Simulation summary

compound  symmetry  case  method  remark  electron affinity [eV]  observed
orthorhombic barium chloride(010)  -  7.0 Å thick film  PBEsol+D3  -  2.08  -
MgZnO₂(112̄0)  P3m1, trigonal  8.2 Å thick film  PBEsol  -  3.62  -
MoAsF  R3m  sheet, 1 layer  LAK  doubtful  4.42  -
In3AlGaAs5  Cm  (010) surface, 4.2 Å film  PBE  -  3.59  -
Ge₃Si₂C(100)  Imm2, orthorhombic  3.6 Å thick film  r²SCAN  -  4.20  -
rock-salt MgS  Fm-3m  (001) surface, 7.8 Å film  MS2  -  2.44  -
tetradymite-type Bi₂Se₂Te  -  two-dimensional (2D) nanosheet, 3 monolayers  r2SCAN+D3(BJ)  -  4.73  -
TiWO₅(100)  Pmn2₁, orthorhombic  5.7 Å thick film  r²SCAN  -  5.22  -
SnS₂ (tin disulfide)  -  neutral antisite S on the Sn sublattice in a sheet, periodic cell with 36 atoms  PBEsol  -  5.26  -
SiO₂ (silica)  -  (001)-oriented slab, ca. 9 Å thick, outermost oxygen exchanged for sulfur  PBEsol  -  4.18  -
3R-molybdenum disulfide  -  two-dimensional (2D) nanosheet, 3 monolayers  HSE06  doubtful  4.27  MoS2 (P63/mmc): electron affinity 4 eV
beta-copper(I) iodide(101̄0)  P6₃mc, hexagonal  10.9 Å thick film  PBEsol  -  3.13  CuI (F-43m): electron affinity 3 eV